Within r²SCAN+rVV10, a gain peak (mostly the N-H stretch of hydrogen-bonded NH bonded to two Si; the higher in wavenumber of 2 such) in the infrared difference spectrum (after less before, reacting groups only, field normal to the surface, 20 cm-1 line width) of the step N-H* + SiCl4 → N-SiCl3* + HCl on β-Si3N4(0001) with 6.0 NH2 and 6.0 NH per nm² (1.5 nm² cell) (remark: not checked against measurements; the product may have lower forms) is found to have an increase in infrared intensity per cell (equivalent single line of the same height) of 16 km/mol.